DFT-r2SCAN gives Co at the Σ11 (113)[1-10] symmetric tilt grain boundary in fcc Ir (substituting for Ir 2.3 Å from the boundary plane, one solute atom per 0.86 nm²) (remark: this method missed its lab check) a solute segregation energy, referenced to a substitutional site in bulk Ir (negative values favour segregation) of 0.04 eV.